crystal & space group & system & method & result \\
\hline
Ti3Cu & Pm-3m & -1% biaxial strain in the (110) plane & DFT (LDA) & electronic DOS in a window of about ±0.2 eV centered on the Fermi energy 1.614 states/eV per atom; mean Fermi speed 1.731 10⁵ m/s; strain-induced change in total energy 0.476 meV atom⁻¹; ⟨σ∥⟩ (tension positive) -0.894 GPa \\
Zr2Ti2B3 & C2/m & - & PET-OMat-S (machine-learned potential) & K0 118 GPa \\
PbFe2Cl6 & #162 & constrained to the PbMn2Cl6 lattice & hybrid DFT (HSE06) & highest spin magnetic moment among all atomic sites 3.672 μ_B \\
PbB2O3F2 & #157 & - & SCAN+rVV10 & theoretical electronic band gap 5.77 eV \\
Sn2GeTe3 & C2/c & - & hybrid DFT (HSE06) & theoretical electronic band gap 0.27 eV \\
Sn4CdSe2Te3 & #160 & - & DFT-PBEsol & cell volume per atom 28.3 Å³ per atom \\
HfTiC & #160 & - & DFT (r2SCAN) & formation enthalpy -0.78 eV atom⁻¹ \\
BaSc2Te4O12 & #2 & -2.4% uniaxial strain parallel to [100] & DFT (r2SCAN) & E_onset (α = 10 μm⁻¹) 4.242 eV; reflectance R at λ = 589 nm 11.76 %; 589 nm refractive index 2.044; extinction coefficient k at 589 nm 0.000; 193 nm refractive index 2.267; extinction coefficient k at 193 nm 1.246 \\